First-principles data

GaP3N6 in P1 by r2SCAN+rVV10 → computed energy band gap 4.46 eV
monoclinic Y₂Zr₂O₂N₂I₃F in C2/m by r2SCAN+rVV10 → computed energy band gap 1.63 eV
rhombohedral BaZr(BO₃)₂ in R3̄ by HSE06 → computed energy band gap 6.05 eV
orthorhombic BeNiHfS₄ in Pnma, ISPIN = 1 by r2SCAN+rVV10 → computed energy band gap 0.17 eV
tetragonal NiPd₅In₂ in P4/nmm by r2SCAN → computed energy band gap 0.00 eV
monoclinic YBe[BO₃(OH)](OH) in P2₁ by r2SCAN+rVV10 → computed energy band gap 5.50 eV
orthorhombic LiZn₂O₂F in Cmc2₁ by HSE06 → computed energy band gap 3.67 eV
tetragonal Pb₄Zr₃TiO₁₂ in I4mm by GW (G0W0@r2SCAN) → computed energy band gap 3.78 eV